Calculated properties

RPBE ΔSCF on r²SCAN+rVV10 geometries run on bare W(110), surface W atom (bonded to 10 W, and to N and Hf of the adsorbate; 0.1 Å above the adsorbate-free surface's top heavy atom) beside the adsorbed product of the step Hf(NMe2)4 → Hf(NMe2)3* + NMe2*, coverage 0.88 per nm² (remark: its lab check passed, but had no case like this; the product may have lower forms) finished: W 4f7/2 core-electron binding energy (CEBE) from E_F on a scale anchored to one measured line = 31.32 eV, ΔE_B(W 4f7/2) relative to the substrate line = -0.07 eV